An ordered monolayer of the sulfonic acid C10H5F17O3S (R-SO3H → RSO3* + ½ H2, R = 1H,1H,2H,2H-perfluorodecyl) on clean Al(111) single-crystal surface (coverage 3.63 molecules nm⁻², 1 per surface cell) was studied in BEEF-vdW on rev-vdW-DF2 geometries (remark: not checked against measurements; a thicker slab binds a little more weakly), where its monolayer formation energy per molecule from the uncoated substrate and the vapor (negative values favorable) equals -2.86 eV.

Within r2SCAN+rVV10 on rev-vdW-DF2 geometries, an ordered monolayer of the carboxylic acid C3H6O2 (R-COOH → RCOO* + H*, R = ethyl, H* on a surface anion) on clean GaN(10-10) surface (coverage 3.04 molecules nm⁻², 1 per surface cell) (remark: not checked against measurements) is found to have a monolayer formation energy per molecule from the uncoated substrate and the vapor (negative values favorable) of -3.84 eV.

An ordered monolayer of the phosphonic acid C10H6F17O3P (R-PO(OH)2 → RPO3* + H2, R = 1H,1H,2H,2H-perfluorodecyl) on clean Ag(111) single-crystal surface (coverage 2.32 molecules nm⁻², 1 per surface cell) was studied in r2SCAN+rVV10 on rev-vdW-DF2 geometries (remark: not checked against measurements), where its monolayer formation energy per molecule from the uncoated substrate and the vapor (negative values favorable) equals -0.93 eV and its WF of the uncoated surface equals 4.52 eV.

An ordered monolayer of the carboxylic acid C12H24O3 (R-COOH → RCOO* + H*, R = 11-hydroxyundecyl, H* on a surface anion) on bare anatase TiO2(101) (5.17 molecules per nm², 2 per cell) was studied in optB88-vdW on rev-vdW-DF2 geometries (remark: not checked against measurements), where its monolayer formation energy per molecule from the uncoated substrate and the vapor (negative values favorable) equals -2.73 eV.

Within rev-vdW-DF2, an ordered monolayer of the thiol C6H5F9S (R-SH → RS* + H*, R = 1H,1H,2H,2H-perfluorohexyl, H* on a surface anion) on clean AlN(10-10) surface (coverage 2.16 molecules nm⁻², 1 per surface cell) (remark: not checked against measurements) is found to have a monolayer formation energy per molecule from the uncoated substrate and the vapor (negative values favorable) of -3.54 eV and a SAM formation energy per area vs the unfunctionalized surface and gas-phase precursor (favorable when negative) of -7.6 eV/nm².

Within BEEF-vdW on rev-vdW-DF2 geometries, an ordered monolayer of the aminosilane C22H49NSi (O-H* + R-SiMe2(NMe2) → O-SiMe2R* + HNMe2, R = octadecyl) on hydroxylated rutile SnO2(110), with 4.7 terminal OH and 4.7 bridging OH per nm² (2.33 molecules per nm², 1 per cell) (remark: not checked against measurements; sensitive to the slab's thickness) is found to have a monolayer formation energy per molecule from the uncoated substrate and the vapor (negative values favorable) of -1.67 eV.

An ordered monolayer of the carboxylic acid C12H22O2 (R-COOH → RCOO* + H*, R = undec-10-enyl, H* on a surface anion) on bare w-ZnO(10-10) (coverage 2.98 molecules nm⁻², 1 per surface cell) was studied in optB88-vdW on rev-vdW-DF2 geometries (remark: not checked against measurements), where its monolayer formation energy per molecule from the uncoated substrate and the vapor (negative values favorable) equals -3.57 eV.

An ordered monolayer of the thiol C11H22S (R-SH → RS* + ½ H2, R = undec-10-enyl) on clean Au(111) single-crystal surface (coverage 3.92 molecules nm⁻², 2 per surface cell) was studied in rev-vdW-DF2 (remark: not checked against measurements; without the metal adatoms that real thiolates bind; without the herringbone reconstruction), where its monolayer formation energy per molecule from the uncoated substrate and the vapor (negative values favorable) equals -1.38 eV and its SAM formation energy per area vs the unfunctionalized surface and gas-phase precursor (favorable when negative) equals -5.4 eV/nm².

Within optB88-vdW on rev-vdW-DF2 geometries, an ordered monolayer of the thiol C6H6S (R-SH → RS* + H*, R = phenyl, H* on a surface anion) on bare monoclinic ZrO<sub>2</sub>(001) substrate (coverage 2.48 molecules nm⁻², 2 per surface cell) (remark: not checked against measurements; the surface may rebuild to a lower form) is found to have a monolayer formation energy per molecule from the uncoated substrate and the vapor (negative values favorable) of -1.90 eV.

Within BEEF-vdW on rev-vdW-DF2 geometries, an ordered monolayer of the aminosilane C16H21NSi (O-H* + R-SiMe2(NMe2) → O-SiMe2R* + HNMe2, R = biphenyl-4-yl) on (0001) face of 4H-SiC fully covered with OH, one on each surface Si atom (coverage 3.05 molecules nm⁻², 2 per surface cell) (remark: not checked against measurements; on the hexagonally stacked one of this polytype's two terraces) is found to have a monolayer formation energy per molecule from the uncoated substrate and the vapor (negative values favorable) of 0.20 eV.

Within optB88-vdW on rev-vdW-DF2 geometries, an ordered monolayer of the sulfonic acid C10H5F17O3S (R-SO3H → RSO3* + H*, R = 1H,1H,2H,2H-perfluorodecyl, H* on a surface anion) on Al<sub>2</sub>O<sub>3</sub>(1-102) (α phase, clean surface) (coverage 2.74 molecules nm⁻², 2 per surface cell) (remark: not checked against measurements) is found to have a monolayer formation energy per molecule from the uncoated substrate and the vapor (negative values favorable) of -4.62 eV.

An ordered monolayer of the phosphonic acid C11H25O4P (R-PO(OH)2 → RPO3H* + ½ H2, R = 11-hydroxyundecyl) on clean Ir(111) single-crystal surface (coverage 5.24 molecules nm⁻², 1 per surface cell) was studied in BEEF-vdW on rev-vdW-DF2 geometries (remark: not checked against measurements; a thicker slab probably binds a little more strongly), where its monolayer formation energy per molecule from the uncoated substrate and the vapor (negative values favorable) equals -1.17 eV.